According to phonons at Γ and the response to a field (r2SCAN), 2H-gallium phosphide (temperature: 300, bands: hse06, carriers: holes, doping: 19) has an εs (AMSET input) of 11.1 and an effective polar-mode energy Epo of 49 meV.
According to phonons at Γ and the response to a field (r2SCAN+rVV10), Sb2Se2Te [#62] (temperature: 600, bands: hse06, carriers: electrons, doping: 19) has an εs (AMSET input) of 107.5 and an effective polar-mode energy Epo of 17 meV.
At the phonons at Γ and the response to a field (r2SCAN+rVV10) level, tetraarsenic trisulfide (As4S3) [#160] (temperature: 600, bands: hse06, carriers: holes, doping: 21) shows an εs (AMSET input) of 6.4 and an effective polar-mode energy Epo of 25 meV.
At the phonons at Γ and the response to a field (r2SCAN+rVV10) level, Bi2Mg5Sb8 [#98] (temperature: 900, bands: hse06, carriers: electrons, doping: 19) shows an εs (AMSET input) of 19.6 and an effective polar-mode energy Epo of 16 meV.